Simulation summary

Calculations on the Σ3 (11 11 -1)/(115)[1-10] asymmetric tilt grain boundary in fcc Rh with PBEsol + Landauer transport (remark: the same calculation in r2SCAN missed its lab check; may include another fault beside the boundary) yield a RA product of 0.256 fΩ m², a mean reflection coefficient for electrons arriving from the (11 11 -1) grain of 36.6 %, a mean reflection coefficient for electrons arriving from the (115) grain of 38.1 % and a Landauer conductance per unit area of 1.458 ×10¹⁵ S/m².

With G0W0 from r2SCAN + r2SCAN relaxation energies, we obtain for substitutional S on the O site (S_O) in YAG (Y3Al5O12) (remark: the host's gap may be too narrow; not converged with the cell's size; not checked against measurements) a charge-state transition level (+2/0) referenced to the VBM of 2.31 eV.

With r2SCAN, we obtain for a Ga atom (bonded to 4 O; 3.65 Å from the defect) at an O vacancy holding one H (charge +1; as H on metal; the missing O was bonded to 2 In and 2 Zn; nearest metals In at 1.9 Å, In at 2.4 Å, Zn at 2.8 Å, Zn at 2.8 Å and Zn at 3.0 Å) in amorphous InGaZnO4 (cooled at 270 K/ps) (remark: such values missed their lab check; a learned potential made the glass) a gallium-71 quadrupolar coupling C_Q of 14.8 MHz and a η (EFG) of 0.59.

With r2SCAN+rVV10//rev-vdW-DF2, we obtain for the dissociation of Al(CH3CH(CH2)CH3)2F* into Al(CH3CH(CH2)CH3)2* and F* on Al/Co-terminated CoAl(110) (remark: this method puts whole depositions too far uphill; the slab's lower magnetic state isn't used) a ΔE_rxn (species adsorbed separately) of 0.41 eV.